Simulation summary

1. Cd4PoSe3 (Pmm2, orthorhombic): r²SCAN+rVV10 mean Cd Bader volume 23.2 Å^3, mean Po Bader volume 45.7 Å^3, mean Se Bader volume 35.1 Å^3